Calculated properties

[r²SCAN] monoclinic hafnium oxide, sulfur-lutetium pair (S_O–Lu_Hf), charge state +3, 3-fold coordinated O site, C1 symmetry: average distance between the defect S atom and 2 neighboring O atoms = 1.590 angstrom, total spin moment m_spin = 0 μ_B